Formula & Symmetry & System & Theory & Remark & Result \\
\hline
RbICl₆ & C2/m & F_{Cl} center (site 1 of 2), 1 out of 24 & PBEsol & doubtful: the cells may differ in a second way, such as a distortion that only some of them made, so their differences needn't come from the stated change & lattice constant a 9.542 Å; lattice constant b 8.528 Å; lattice constant c 7.864 Å; change in volume per atom 2.800 % \\
Fe7Ga3 & P-1 & Sn substituting for Ga (next to 12 Fe), 1 in 9 & PBEsol & - & lattice constant a 3.654 Å; lattice constant b 5.131 Å; lattice constant c 6.800 Å; mean distance from the doped site to its 12 nearest neighbours 2.619 Å; change in volume per atom 1.802 % \\
Mn₃GeC & R3̄m & Sb_{Ge} center, 1 out of 7 & r2SCAN & - & lattice constant a 5.722 Å; lattice constant c 7.002 Å; mean distance from the doped site to its 12 nearest neighbours 2.930 Å; change in volume per atom 0.644 % \\
YScSe2 & P4/mmm & P substituting for Se (next to 2 Sc and 4 Y), 1 in 16 & r2SCAN & - & lattice constant a 3.979 Å; lattice constant c 5.636 Å; mean distance from the doped site to its 6 nearest neighbours 2.663 Å; change in volume per atom -0.136 % \\
Hf2TaNb3N6 & P3m1 & Pb substituting for Hf (site 1 of 2), 1 in 8 & r2SCAN & - & lattice constant a 3.029 Å; lattice constant c 16.78 Å; mean distance from the doped site to its 6 nearest neighbours 2.416 Å; change in volume per atom 1.530 % \\
BeLa₃CrS₇ & P6₃ & - & HSE06 & not the ground state & lattice constant a 10.12 Å; lattice constant c 6.049 Å \\
Be12Pd & I4/mmm & Cd substituting for Pd, 1 in 4 & r2SCAN & - & lattice constant a 7.298 Å; lattice constant c 4.218 Å; mean distance from the doped site to its 20 nearest neighbours 2.731 Å; change in volume per atom 2.024 % \\
Fe₅Co₃B₈ & Cm & Zn_{Co} center (site 1 of 2), 1 out of 6 & r2SCAN & doubtful & lattice constant a 10.90 Å; lattice constant b 5.878 Å; lattice constant c 3.994 Å; mean distance from the doped site to its 7 nearest neighbours 2.242 Å; change in volume per atom 1.714 % \\
ordered Ta₅Ge₂.₅Si₀.₅ & I422 & Ga_{Ge} center (9-fold site), 5% Ga-doped & r2SCAN & - & lattice constant a 6.606 Å; lattice constant c 12.03 Å; mean distance from the doped site to its 9 nearest neighbours 2.642 Å; change in volume per atom -0.003 % \\
Hf2TiC3 & P-3m1 & P substituting for C (site 3 of 4), 1 in 24 & r2SCAN & - & lattice constant a 3.238 Å; lattice constant c 15.79 Å; mean distance from the doped site to its 6 nearest neighbours 2.434 Å; change in volume per atom 1.854 % \\
MgSc₂Au₄Al & R3̄m & - & r2SCAN & - & lattice constant a 4.670 Å; lattice constant c 22.82 Å \\
BaPtGe₃ & I4mm & Cu_{Pt} center, 1 out of 5 & r2SCAN & - & lattice constant a 4.594 Å; lattice constant c 10.23 Å; mean distance from the doped site to its 5 nearest neighbours 2.543 Å; change in volume per atom -0.368 % \\